4H-silicon carbide, Mg substituting for Si next to Mg substituting for Si, 4H polytype, charge 0, spin 2, on the hexagonal site of Si and the quasi-cubic site of Si, about C1 symmetry, nucleus: C with 3 Si at 1.82 to 1.84 Å and 1 Mg at 2.08 Å, 3.21 Å from the atom with the most spin by HSE (remark: a state with opposed spins is lower; the ground state is unsure) → isotropic ¹³C hyperfine coupling a 7.07 MHz, axial ¹³C hyperfine coupling b (A∥ = a + 2b) 4.69 MHz, net spin on the atom (in its Voronoi cell) 0.198 electrons, net s spin on the atom (in its PAW sphere) 0.008 electrons, net p spin on the atom (in its PAW sphere) 0.112 electrons